DFT results

F-for-N substitution in the TiN(001)/a-HfO2/TiN(001) stack, in the electrode's outer plane at interface 1, at a site bonded to 5 Ti, 8.6×10¹³ per cm² / r2SCAN (remark: one site in one model; only its sign was checked against measurements) / change in the barrier to electrons at the gate electrode (positive when the effective work function goes up): -0.06 eV